First-principles data

Crystal; Case; Method; Result
fifth intermediate in the aqueous cleavage of the Si-O bond of SiF3-OSi(OH)3 (a cluster model of SiO2) by HO2⁻ (keeping its O-O bond); "3 further explicit waters, etchant at 1 mol/L, associative path; at this point: adduct"; ωB97M-V/SMD//B3LYP-D4; "Wiberg bond index of the Si–O bond to the leaving group 0.36; IAO partial charge of the central Si 1.93 e; IAO-derived partial atomic charge on the O being displaced -0.85 e"
the intermediate in the aqueous cleavage of the Si-O bond of Si(OH)2-O in the ring Si(OH)2O(SiH2O)3 (a cluster model of SiO2) by OH⁻; "3 further explicit waters, etchant at 1 mol/L, associative path; at this point: adduct"; ωB97M-V/SMD//B3LYP-D4; "Wiberg bond index of the Si–O bond to the leaving group 0.62; IAO partial charge of the central Si 1.86 e; IAO-derived partial atomic charge on the O being displaced -1.02 e"
intermediate state in Si-O bond cleavage by F⁻(aq) in SiO2 modeled as the cluster Si(OH)3-OSiH3; "4 further explicit waters, etchant at 1 mol/L, associative path; at this point: adduct"; ωB97M-V/SMD//B3LYP-D4; "Wiberg bond index of the Si–O bond to the leaving group 0.53; IAO partial charge of the central Si 1.90 e; IAO-derived partial atomic charge on the O being displaced -1.03 e; Wiberg bond index (WBI) for the new Si-F bond 0.47"
first transition state in the aqueous cleavage of the Si-O bond of SiH2(OH)-OSiH3 (a cluster model of hydrogen silsesquioxane) by OH⁻; "3 further explicit waters, etchant at 1 mol/L, associative path; at this point: Si-O forms and 2 H transfers"; ωB97M-V/SMD//B3LYP-D4; "Wiberg bond index of the Si–O bond to the leaving group 0.61; IAO partial charge of the central Si 1.36 e; IAO-derived partial atomic charge on the O being displaced -1.04 e; Wiberg index of the developing Si···O bond 0.24"
the fourth transition state in the aqueous cleavage of the Si-O bond of SiF3-OAs(OH)2 (a cluster model of arsenic-doped oxide) by F⁻; "3 further explicit waters, etchant at 1 mol/L, associative path; at this point: Si-O breaks"; ωB97M-V/SMD//B3LYP-D4; "Wiberg bond index of the Si–O bond to the leaving group 0.11; IAO partial charge of the central Si 2.02 e; IAO-derived partial atomic charge on the O being displaced -0.83 e"
second transition state in the aqueous cleavage of the Si-O bond of Si(OSiH3)F2-OSiH3 (a cluster model of SiO2) by HF2⁻ with NH4⁺; "3 further explicit waters, etchant at 1 mol/L, its parts already together, associative path; at this point: Si-F forms and 3 H transfers"; ωB97M-V/SMD//B3LYP-D4; "Wiberg bond index of the Si–O bond to the leaving group 0.58; IAO partial charge of the central Si 1.95 e; IAO-derived partial atomic charge on the O being displaced -1.00 e; Wiberg index of the developing Si···F bond 0.15"
first intermediate in the aqueous cleavage of the Si-O bond of Si(OPO(OH)2)(OSiH3)2-OSiH3 (a cluster model of SiO2) by HF with H3O⁺; "3 further explicit waters, etchant at 1 mol/L, its parts already together, associative path; at this point: adduct"; ωB97M-V/SMD//B3LYP-D4; "Wiberg bond index of the Si–O bond to the leaving group 0.53; IAO partial charge of the central Si 1.91 e; IAO-derived partial atomic charge on the O being displaced -0.97 e; Wiberg bond index (WBI) for the new Si-F bond 0.45"
second intermediate in the aqueous cleavage of the Si-O bond of SiF3-OSiF3 (a cluster model of SiO2) by acid hydrolysis with H3O⁺; "3 further explicit waters, etchant at 1 mol/L, associative path; at this point: adduct"; ωB97M-V/SMD//B3LYP-D4; "Wiberg bond index of the Si–O bond to the leaving group 0.62; IAO partial charge of the central Si 2.04 e; IAO-derived partial atomic charge on the O being displaced -1.02 e"
third transition state in the aqueous cleavage of the Si-O bond of SiH2(OH)-OSiH3 (a cluster model of hydrogen silsesquioxane) by HF; "3 further explicit waters, etchant at 1 mol/L, associative path; at this point: Si-O breaks"; ωB97M-V/SMD//B3LYP-D4; "Wiberg bond index of the Si–O bond to the leaving group 0.12; IAO partial charge of the central Si 1.44 e; IAO-derived partial atomic charge on the O being displaced -0.90 e"
the first transition state in the aqueous cleavage of the Si-O bond of Si(OH)-O at a corner of the prism Si6O9, on the edge between its two triangles, whose other corners bear H (a cluster model of SiO2) by water (helped by H3PO4); "3 further explicit waters, etchant at 1 mol/L, associative path; at this point: Si-O forms"; ωB97M-V/SMD//B3LYP-D4; "Wiberg bond index of the Si–O bond to the leaving group 0.71; IAO partial charge of the central Si 1.91 e; IAO-derived partial atomic charge on the O being displaced -0.99 e; Wiberg index of the developing Si···O bond 0.14"
second transition state in the aqueous cleavage of the Si-O bond of Si(OH)3-OSn(OH)3 (a cluster model of a silicate of Sn) by HF; "3 further explicit waters, etchant at 1 mol/L, associative path; at this point: Si-O breaks"; ωB97M-V/SMD//B3LYP-D4; "Wiberg bond index of the Si–O bond to the leaving group 0.22; IAO partial charge of the central Si 1.95 e; IAO-derived partial atomic charge on the O being displaced -0.88 e"
the second transition state in the aqueous cleavage of the Si-O bond of Si(OH)F2-OSiH3 (a cluster model of SiO2) by HF2⁻; "2 further explicit waters, etchant at 1 mol/L, associative path; at this point: Si-F forms and 3 H transfers"; ωB97M-V/SMD//B3LYP-D4; "Wiberg bond index of the Si–O bond to the leaving group 0.60; IAO partial charge of the central Si 1.96 e; IAO-derived partial atomic charge on the O being displaced -1.04 e; Wiberg index of the developing Si···F bond 0.23"